Calculated properties

LAK on r²SCAN geometries run on amorphous In-Ga oxide (In:Ga = 1:2), O atom (bonded to 1 In and 2 Ga at 1.84 to 2.14 Å), defect-free, quenched sample 4 (remark: such values missed their lab check; a learned potential made the glass) finished: ¹⁷O NMR quadrupolar coupling parameter C_Q = 4.94 MHz
r²SCAN with semicore states run on amorphous gallium-zinc oxide (2:1 Ga:Zn), O atom (bonded to 3 Ga at 1.88 to 1.92 Å), defect-free, quenched sample 6 (remark: such values missed their lab check; a learned potential made the glass) finished: ¹⁷O NMR quadrupolar coupling parameter C_Q = 6.10 MHz